DFT results

According to r2SCAN, triclinic Na₃Nb₄O₁₂ (#1) (remark: the magnetic order is undecided) has a total magnetic moment per atom of 0.05 μ_B/atom.